Calculated properties

crystal & space group & system & method & remark & computed band gap E$_g$ [eV] & measured \\
\hline
chalcopyrite-type NaPN$_2$ & - & - & PBE0@PBE & - & 6.9 & - \\
HfSnO$_4$ & Cmmm, #65 & - & SCAN & - & 3.0 & - \\
NbTi3Si4 & Pmmm & +1.5% biaxial strain in the (100) plane & r2SCAN & - & 0.0 & - \\
Ag$_3$Cu$_3$In$_2$ & Pmm2, #25 & uniaxial [100] strain of +2% & PBEsol & - & 0.0 & - \\
NbRuCuAl & Pmmm, #47 & biaxial ε$_∥$ = +1.6%, (001) plane & PBEsol & - & 0.0 & - \\
ordered In$_{0.25}$Ga$_{0.75}$Te & P3m1, #156 & - & PBE+D3 & - & 0.2 & - \\
Ru4GeSi3 & R3 & - & LDA & - & 0.2 & - \\
Na$_2$HI & P4/mmm, #123 & external pressure of 1 GPa & r2SCAN & - & 1.8 & - \\
Na$_2$BaMgPNO$_8$ & P3, #143 & uniaxial [11$\bar{2}$0] strain of +1.2% & PBE0@PBE & - & 7.2 & - \\
Sn4Ge2Se3Te3 & P3m1 & +6.75% shear strain between [0001] and [11-20] & HSEsol & doubtful: the gap is so narrow that the bands may be crossed or inverted & 0.1 & - \\
AuCu3-type YSn3 & Pm-3m & -1.2% uniaxial strain along [111] & optB88-vdW & - & 0.0 & - \\
ordered Si$_{0.5}$Ge$_{0.5}$ & R$\bar{3}$m, #166 & uniaxial [11$\bar{2}$0] strain of +1% & HSE06@PBE & - & 0.9 & Si0.5Ge0.5 (alloy, amorphous): optical gap 1.43 eV (film, hydrogenated a-Si,Ge:H, about 50 at.% Ge, magnetron sputtered, Tauc plot) \\
α-BiFeO$_3$ & - & biaxial ε$_∥$ = +3%, (0001) plane & PBE & doubtful & 1.0 & - \\
CV$_2$ & P$\bar{3}$m1, #164 & biaxial ε$_∥$ = +1.5%, (0001) plane & PBE & - & 0.0 & unstrained VC0.5 (alloy, orthorhombic, Pbcn): band gap 0 eV (a metal, no gap) \\
TaB$_2$ & P6$_3$/mmc, #194 & in the unit cell of WB$_2$ & PBEsol & - & 0.0 & unstrained TaB2 (phase not stated): band gap 0 eV (metallic, no gap) \\
ScAlGa$_2$N$_4$ & Pm, #6 & - & PW91 & - & 2.6 & - \\